| Compound | Symmetry | System | Theory | Computed band-gap energy [eV] |
|---|---|---|---|---|
| rhombohedral SrNiF6 | R-3 | - | r2SCAN meta-GGA | 2.25 |
| rhombohedral Pb4STe3 | R-3m | +3% biaxial strain in the (0001) plane, other dimensions held | DFT (PBEsol) | 0.45 |
| WAlO4 | C2/m | -1.2% biaxial strain in the (001) plane | DFT (PBEsol) | 1.04 |
| monoclinic C5H10N2Te2 | C2/c | at 6 GPa | r2SCAN+rVV10 | 1.15 |